| crystal | functional | result |
|---|---|---|
| GaP0.75As0.25/AlP heterostructure grown on GaP(001) | HSE06+SOC | conduction band discontinuity ΔEc (positive if higher in AlP) -0.592 eV; valence band discontinuity ΔEv (positive if higher in GaP0.75As0.25) 0.809 eV; calculated Eg(GaAs0.25P0.75) 1.99 eV; calculated Eg(AlP) 2.20 eV |
| orthorhombic Al4CO4(110)/rhombohedral Al2O3(01-12) interface | r2SCAN+rVV10 with HSE06 band edges | valence band discontinuity ΔEv (positive if higher in Al4CO4) 1.35 eV; conduction band discontinuity ΔEc (positive if higher in Al4CO4) -1.64 eV |
| orthorhombic BaZnF4(010) on top of tetragonal Cs2HgO2(001) | r2SCAN+rVV10 | work of interfacial separation 0.394 J/m2; closest atomic contact across the interface 2.48 Å; interface dipole Δ 2.04 eV |
| monoclinic Y2MoO6(010) on top of monoclinic TaON(100) | r2SCAN+rVV10 | work of interfacial separation 2.49 J/m2; closest atomic contact across the interface 1.90 Å; interface dipole Δ -0.636 eV |